Calculated properties

Calculations on Ho₃Mg₂N₄ (R3̄m) (element: Mg) with r2SCAN, with a core hole yield an average Mg 2p3/2 binding energy (core-hole method) of 50.33 eV and a site-to-site spread in Mg 2p3/2 binding energy (max − min) of 0.00 eV.